DFT results

DFT (PBEsol) gives HfFeCoH<sub>3</sub> (space group C2) an E<sub>form</sub> of -0.25 eV atom⁻¹.
r2SCAN meta-GGA gives Pt2TiGe (space group Pmm2) an E<sub>form</sub> of -0.78 eV atom⁻¹.
r2SCAN meta-GGA predicts that Zr<sub>4</sub>TaB<sub>2</sub> (space group Pmmn) has an E<sub>form</sub> of -0.42 eV atom⁻¹.
r2SCAN+rVV10 predicts that Li<sub>5</sub>AsO (space group Ama2) has an E<sub>form</sub> of -1.29 eV atom⁻¹.
r2SCAN+rVV10 predicts that Li<sub>2</sub>HgTe<sub>2</sub> (space group I-42d) has an E<sub>form</sub> of -0.69 eV atom⁻¹.
r2SCAN meta-GGA predicts that LaTiAg<sub>6</sub> (space group Pmm2) has an E<sub>form</sub> of -0.13 eV atom⁻¹.
r2SCAN meta-GGA gives ZrMoO<sub>4</sub> (space group P2<sub>1</sub>/c) an E<sub>form</sub> of -2.79 eV atom⁻¹.
r2SCAN+U predicts that LaCu<sub>7</sub>O<sub>12</sub> (space group Im-3) has an E<sub>form</sub> of -0.98 eV atom⁻¹.
DFT (PBEsol) predicts that V<sub>6</sub>CSb<sub>2</sub>Te<sub>2</sub> (space group R-3m) has an E<sub>form</sub> of -0.21 eV atom⁻¹.
r2SCAN+U gives La<sub>3</sub>Cu<sub>2</sub>InO<sub>9</sub> (space group P-3c1) an E<sub>form</sub> of -2.42 eV atom⁻¹.
HSE06 hybrid DFT gives Mg3MnScN4 (space group Cm) an E<sub>form</sub> of -0.89 eV atom⁻¹.
r2SCAN+rVV10 predicts that Sc<sub>2</sub>GeSe<sub>5</sub> (space group C2/c) has an E<sub>form</sub> of -1.21 eV atom⁻¹.
r2SCAN meta-GGA gives ZnScNb<sub>2</sub>N<sub>5</sub> (space group Cm) an E<sub>form</sub> of -1.11 eV atom⁻¹.
r2SCAN+rVV10 predicts that ZnGe<sub>2</sub>P<sub>2</sub> (space group P-3m1) has an E<sub>form</sub> of 0.08 eV atom⁻¹.
r2SCAN meta-GGA gives YNiHgZn3 (space group R3m) an E<sub>form</sub> of -0.26 eV atom⁻¹.
r2SCAN meta-GGA gives PtInSi (space group P4/nmm) an E<sub>form</sub> of -0.53 eV atom⁻¹.
r2SCAN meta-GGA predicts that Ca3Y2Sb4 (space group P41212) has an E<sub>form</sub> of -1.28 eV atom⁻¹.
r2SCAN meta-GGA predicts that Hf2V3MnH2 (space group #12) has an E<sub>form</sub> of -0.26 eV atom⁻¹.
r2SCAN meta-GGA gives ordered Cs<sub>0.5</sub>Rb<sub>0.5</sub>Au (space group Fm-3m) an E<sub>form</sub> of -0.33 eV atom⁻¹.
r2SCAN meta-GGA predicts that Sn<sub>2</sub>TcO<sub>6</sub> (space group P-31m) has an E<sub>form</sub> of -1.65 eV atom⁻¹.
r2SCAN+U predicts that NiInO<sub>3</sub> (space group Pnma) has an E<sub>form</sub> of -1.40 eV atom⁻¹.
r2SCAN meta-GGA predicts that InB (space group P-1) has an E<sub>form</sub> of 0.05 eV atom⁻¹.
r2SCAN meta-GGA gives Th2NiP2 (space group P63/mmc) an E<sub>form</sub> of -1.49 eV atom⁻¹.
r2SCAN meta-GGA predicts that NaZnBi6 (space group R3m) has an E<sub>form</sub> of -0.08 eV atom⁻¹.
r2SCAN meta-GGA predicts that La<sub>2</sub>NbO<sub>5</sub> (space group Cm) has an E<sub>form</sub> of -3.38 eV atom⁻¹.
r2SCAN meta-GGA gives MoMn<sub>5</sub>C<sub>2</sub> (space group Cmmm) an E<sub>form</sub> of 0.07 eV atom⁻¹.
r2SCAN meta-GGA gives Re<sub>4</sub>Ir<sub>5</sub>B (space group P-6m2) an E<sub>form</sub> of -0.20 eV atom⁻¹.
r2SCAN meta-GGA predicts that Y<sub>2</sub>PtAs<sub>2</sub> (space group R-3m) has an E<sub>form</sub> of -1.54 eV atom⁻¹.
r2SCAN+rVV10 predicts that ZnGa<sub>2</sub>SiS<sub>6</sub> (space group Cc) has an E<sub>form</sub> of -0.74 eV atom⁻¹.
r2SCAN meta-GGA gives Ti<sub>2</sub>RuO<sub>6</sub> (space group Pmn2<sub>1</sub>) an E<sub>form</sub> of -2.59 eV atom⁻¹.
r2SCAN meta-GGA predicts that GdCo (space group R-3m) has an E<sub>form</sub> of -0.08 eV atom⁻¹.
r2SCAN meta-GGA predicts that MnAl (space group P4<sub>2</sub>/mmc) has an E<sub>form</sub> of -0.27 eV atom⁻¹. When MnAl (phase not stated) is measured, the formation enthalpy is -0.225 eV/atom.